We ran r2SCAN+rVV10 on PbAuCl3 in P21/c and found that its ΔHf is -1.0 eV atom⁻¹.
We ran r2SCAN meta-GGA on Hf₆NiGe₂ in P6̄2m and found that its ΔHf is -0.6 eV atom⁻¹.